Computed values

Q: What does DFT (r2SCAN) give for Cs2BaW2O8 in C2/c?
A: The self-trapping energy E_ST for electrons is 1.22 eV, the electron polaron level depth (E_CBM − ε_pol) is 2.70 eV and the energy level below the CBM of an electron self-trapped on W is 2.70 eV.

Task: estimate the RPBE result for the (001) surface of LiCaRu4P4 in Cmmm.
Answer: energy of nitrogen adsorption with the revised Perdew–Burke–Ernzerhof (RPBE) functional -0.27 eV

Q: What does DFT (r2SCAN) give for Sr2Rh5B4 in Fmmm?
A: The theoretical density is 7.75 g/cm³, the atomisation energy per atom is 5.67 eV atom⁻¹ and the DOS at the Fermi level is 0.432 per eV per atom.

Q: What does r²SCAN+D4 give for the (001) facet of lanthanum sulfide iodide (LaSI) in P4/nmm?
A: The surface formation energy is 0.30 J m-2.

Task: estimate the DFT (r2SCAN) result for a Ba6Sr2Pt3P3(21-31) slab in R3.
Answer: surface formation energy 0.52 J m-2

Q: What does DFT-PBE give for KLaIr4Ga4 in P4/mmm?
A: The total magnetic moment per atom is 0.00 μB/atom.

Task: estimate the r²SCAN+rVV10 result for a La2Pt2H(013) slab in Amm2.
Answer: surface formation energy 1.06 J m-2

Q: What does VASP (PBE) give for Au in Cu at 600 °C and −0.8 GPa (remark: positive pressure is hydrostatic tension)?
A: The vacancy-impurity binding energy E_B is 0.147 eV, the solute–vacancy exchange barrier is 0.744 eV, the relaxation volume of the impurity atom is 7.40 Å³ and the solute diffusion coefficient as log₁₀ D (D in cm²/s) is -12.76.

Q: What does DFT (r2SCAN) give for ZnB2S4 in P21?
A: The total magnetic moment per atom is 0.00 μB/atom.

Q: What does r²SCAN+rVV10 give for CsRbPtGe in P21/m?
A: The total magnetic moment per atom is 0.00 μB/atom.

Q: What does DFT (r2SCAN) give for LaThN2 in Pmmn?
A: The total magnetic moment per atom is 0.00 μB/atom.

Task: estimate the DFT-PBEsol result for Os3IrB4 in Fmm2.
Answer: theoretical density 16.27 g/cm³ and DOS at the Fermi level 0.26 per eV per atom

Q: What does vdW-DF-cx give for AgTi2S4 in P3m1?
A: The total magnetic moment per atom is 0.00 μB/atom.

Q: What does ΔSCF r²SCAN give for the neutral OV center in 3C-SiC under (+0.8, −1.2, 0)% strain?
A: The zero-phonon line (ZPL) is 1.147 eV.

Task: estimate the DFT (r2SCAN) result for BaCu3Se3 in Cmcm.
Answer: calculated energy band gap 0.00 eV

Task: estimate the r²SCAN+rVV10 result for RaBeSe2 in C2/c.
Answer: formation energy -1.56 eV atom⁻¹